With r²SCAN, we obtain for Cu2GaSc2 (space group Immm) a density of states at the Fermi energy of 0.69 per eV per atom.
With r2SCAN+rVV10, we obtain for As3PTe3Y8 (space group R-3m) an imaginary part of the interband dielectric function at 0.5 eV of 38, an imaginary part of the interband dielectric function at 0.75 eV of 14, an imaginary part of the interband dielectric function at 1 eV of 9.1, an imaginary part of the interband dielectric function at 1.25 eV of 8.1, an imaginary part of the interband dielectric function at 1.5 eV of 7.5 and an imaginary part of the interband dielectric function at 2 eV of 5.6.
Calculations on GaLaN (space group Cmcm) with r²SCAN yield a mean imaginary part of the interband dielectric function from 800 to 2500 nm of 8.5.
Calculations on Co2La6Sn (space group C2/m) with r²SCAN yield a ΔE_f of -0.22 eV/atom.